Relaxed structures from a DFT study of Zr at the coincidence interface of Cu(111) with Ru(0001)

They can include metastable forms and reference structures, such as a clean host or a free molecule. Learned potentials proposed many of the starting structures, and made any amorphous part.

A slab (Cu91Ru48Zr), relaxed in r2SCAN with the first 25 atoms held:
140
Lattice="8.8487 2.1895 0 -6.3205 6.5684 0 0 0 34.05" pbc="T T F"
Ru 1.866 1.82 12.896
Ru -0.639 2.51 12.896
Ru 6.286 2.876 12.884
Ru 3.737 3.631 12.874
Ru 1.248 4.398 12.884
Ru -1.245 5.075 12.879
Ru 5.706 5.415 12.874
Ru -3.764 5.81 12.884
Ru 3.176 6.228 12.874
Ru -6.305 6.564 12.896
Ru 0.625 6.947 12.879
Ru -1.93 7.631 12.879
Cu 0.414 1.442 15.114
Cu 5.542 1.466 15.132
Cu 0.399 5.747 15.132
Cu -2.17 5.871 15.132
Cu 3.009 1.429 15.15
Cu 1.751 3.516 15.176
Cu -0.872 3.696 15.15
Cu 6.798 3.752 15.176
Cu -4.779 5.815 15.176
Cu 1.633 7.959 15.15
Cu 4.342 3.646 15.269
Cu -3.458 3.742 15.269
Cu 2.887 5.697 15.269
Zr 2.513 8.741 4.532
Ru 7.733 3.32 6.441
Ru -4.782 6.934 6.439
Ru 2.077 7.204 6.439
Ru 3.369 2.17 6.508
Ru 0.829 2.9 6.496
Ru -1.709 3.631 6.506
Ru 5.253 4.007 6.51
Ru 2.72 4.718 6.511
Ru 0.204 5.442 6.504
Ru -2.319 6.194 6.506
Ru 4.626 6.55 6.498
Ru -0.431 8.011 6.495
Ru 1.878 1.815 8.626
Ru -0.633 2.537 8.628
Ru 6.307 2.892 8.621
Ru 3.781 3.632 8.604
Ru 1.257 4.366 8.604
Ru -1.274 5.088 8.597
Ru 5.681 5.45 8.603
Ru -3.806 5.81 8.618
Ru 3.162 6.189 8.621
Ru 0.62 6.925 8.612
Ru -1.913 7.645 8.599
Ru 2.52 8.74 8.63
Ru -2.317 6.185 10.75
Ru 3.362 2.172 10.772
Ru 0.832 2.905 10.788
Ru 7.782 3.264 10.777
Ru -1.693 3.633 10.773
Ru 5.252 3.991 10.786
Ru 2.728 4.732 10.785
Ru 0.199 5.46 10.75
Ru 4.635 6.552 10.794
Ru -4.845 6.916 10.776
Ru 2.099 7.281 10.771
Ru -0.432 8.005 10.76
Cu 1.682 0.729 17.213
Cu 0.393 2.889 17.213
Cu 8.016 2.883 17.213
Cu -0.877 5.095 17.23
Cu 0.42 7.248 17.229
Cu -2.094 7.295 17.229
Cu -2.121 2.916 17.258
Cu 2.962 2.894 17.258
Cu 5.521 2.888 17.27
Cu 1.644 5.048 17.27
Cu -3.395 5.135 17.271
Cu 4.206 5.087 17.315
Cu 2.929 7.26 17.258
Cu 6.75 2.15 19.31
Cu -0.855 2.153 19.299
Cu 1.67 2.17 19.299
Cu 4.213 2.168 19.315
Cu 0.392 4.344 19.309
Cu 2.933 4.349 19.332
Cu 5.475 4.348 19.333
Cu -2.125 4.357 19.316
Cu -5.899 6.543 19.299
Cu -0.852 6.542 19.304
Cu 1.676 6.532 19.315
Cu 4.205 6.55 19.333
Cu -3.378 6.564 19.311
Cu 0.409 1.426 21.37
Cu 2.936 1.433 21.376
Cu 5.468 1.426 21.375
Cu -3.383 3.616 21.387
Cu -0.86 3.612 21.375
Cu 1.666 3.616 21.379
Cu 4.201 3.616 21.386
Cu 6.733 3.611 21.379
Cu -4.645 5.811 21.38
Cu -2.12 5.809 21.375
Cu 0.406 5.803 21.375
Cu 2.937 5.806 21.387
Cu 1.679 7.993 21.375
Cu 1.67 0.697 23.44
Cu -2.122 2.883 23.444
Cu 0.404 2.883 23.44
Cu 2.932 2.886 23.444
Cu 5.463 2.884 23.443
Cu 7.992 2.883 23.441
Cu -3.386 5.076 23.444
Cu -0.86 5.073 23.439
Cu 1.668 5.074 23.443
Cu 4.198 5.074 23.448
Cu -2.123 7.265 23.439
Cu 0.406 7.263 23.439
Cu 2.935 7.265 23.445
Cu -0.861 2.146 25.5
Cu 1.666 2.148 25.499
Cu 4.195 2.147 25.499
Cu 6.724 2.147 25.498
Cu -2.125 4.337 25.499
Cu 0.402 4.336 25.498
Cu 2.93 4.337 25.502
Cu 5.459 4.336 25.502
Cu -5.917 6.527 25.5
Cu -3.39 6.527 25.499
Cu -0.862 6.526 25.497
Cu 1.667 6.526 25.499
Cu 4.196 6.527 25.502
Cu 0.402 1.414 27.542
Cu 2.931 1.415 27.541
Cu 5.459 1.414 27.54
Cu -3.389 3.604 27.543
Cu -0.862 3.604 27.541
Cu 1.666 3.604 27.542
Cu 4.195 3.604 27.542
Cu 6.723 3.603 27.542
Cu -4.653 5.794 27.542
Cu -2.125 5.794 27.54
Cu 0.402 5.793 27.54
Cu 2.931 5.794 27.543
Cu 1.667 7.983 27.541
